Calculated properties

Q: What does r2SCAN molecular dynamics give for the recoil ejection of O from the surface of initially clean Ge(100)-p(2×2) (asymmetric dimers) with 3.1 O/nm² added (7.963 eV primary knock-on atom O, 0.13 Å deeper than the outermost atom, 2 O–Ge bonds to the slab, directed along the normal toward vacuum, 1.28 nm² cell, 0 K, one simulation)?
A: The strongest attractive force pulling the oxygen atom back towards the surface is 4.49 eV/Å, the upward displacement of the O atom at maximum force is 1.43 angstrom, the polar angle of the outgoing velocity as the O comes free is 35 degrees, the in-plane kinetic energy of O on leaving the surface is 0.25 eV, the total kinetic energy of the slab atoms at the moment the O comes clear is 0.77 eV and the maximum atomic displacement in the slab as the O atom clears the surface is 0.46 angstrom.